* trigonal Hg₃SSe₂ (P31m): PET-MAD-S 1.6 (machine-learned potential) formation energy -0.24 eV per atom